compound & symmetry & case & method & remark & result \\
\hline
PtCs$_{2}$I$_{6}$ & Fm$\bar{3}$m & gap: HSE06, wavelength: 589, thickness: 500 & PBE with spin-orbit coupling, by independent particles and with the shift to HSE06's gap, where absorption reaches 1 per μm & by direct transitions alone, 0.32 eV above the indirect gap & photon energy at which absorption reaches 1 per μm with spin-orbit coupling 1.40 eV \\
V$_{2}$Sc$_{3}$F$_{15}$ & Pmm2 & - & r2SCAN+U & - & density 2.67 g/cm³; energy above competing phases 16 meV/atom \\
Cu$_{2}$PtPd$_{5}$ & P4/nmm & - & r2SCAN & - & largest atomic moment 0.35 μB; magnetisation 0.16 T; size of the spin polarisation at Fermi level 48 %; lead of parallel spins over the best other order 6 meV per magnetic atom \\
Bi$_{3}$PtRhSb & C2/m & no spin & r2SCAN & - & shear modulus 13 GPa; Young's modulus 35 GPa \\